First-principles data

Compound; Symmetry; System; Theory; Result
cubic lithium bismuthide; -; -2.25% strain applied along the [111] axis; PBEsol; lowest optical phonon at the zone centre (negative if imaginary) 169.8 cm⁻¹
trigonal ordered In0.5Sc0.5N; No. 156; -; LDA; lowest optical phonon at the zone centre (negative if imaginary) 124.4 cm⁻¹
monoclinic ordered Al1.5Ga0.5O3; No. 8; +3% (010) biaxial strain; PET-OMAD-S (machine-learned potential); lowest optical phonon at the zone centre (negative if imaginary) 148.5 cm⁻¹
hexagonal ZrWC2; No. 187; (0001)-plane biaxial strain: +2%, cell clamped out of plane; PBEsol; lowest optical phonon at the zone centre (negative if imaginary) 127.6 cm⁻¹
rhombohedral WNbCSi; No. 160; -; MACE-MPA-0 (machine-learned potential); lowest optical phonon at the zone centre (negative if imaginary) 96.93 cm⁻¹
TiSiC2; P3m1; -; SevenNet-l3i5 (machine-learned potential); lowest optical phonon at the zone centre (negative if imaginary) 163.9 cm⁻¹
orthorhombic SrPbAsI; No. 25; -; PBE+D3(BJ); lowest optical phonon at the zone centre (negative if imaginary) -30.36 cm⁻¹
thallium indium disulfide-III; No. 194; +1% (11-20) biaxial strain; PBEsol; lowest optical phonon at the zone centre (negative if imaginary) 32.72 cm⁻¹
hexagonal ordered Si0.5Sn0.5; No. 186; -0.5% (0001) biaxial strain; optB88-vdW; lowest optical phonon at the zone centre (negative if imaginary) 39.41 cm⁻¹
Mg2CdZnO4; P3m1; at 1.5 GPa; LDA; lowest optical phonon at the zone centre (negative if imaginary) 53.89 cm⁻¹
orthorhombic Nb7MoN8; No. 25; -; MACE-MPA-0 (machine-learned potential); lowest optical phonon at the zone centre (negative if imaginary) 94.85 cm⁻¹
CdPbSSe; P3m1; -; PBEsol; "lowest optical phonon at the zone centre (negative if imaginary) 17.73 cm⁻¹; mean electronic relative permittivity 7.466; long-wavelength refractive index (mean over directions) 2.732"
Cd3Al; P4/mmm; -; PBE; lowest optical phonon at the zone centre (negative if imaginary) 32.22 cm⁻¹
InAu2N; P4/mmm; -; RPBE; lowest optical phonon at the zone centre (negative if imaginary) -244.2 cm⁻¹
L12 Pd3Au; -; (110)-plane biaxial strain: +2%, cell clamped out of plane; EAM (force field); lowest optical phonon at the zone centre (negative if imaginary) 97.54 cm⁻¹
trigonal CdHg2Se3; No. 156; -; r²SCAN; lowest optical phonon at the zone centre (negative if imaginary) 16.92 cm⁻¹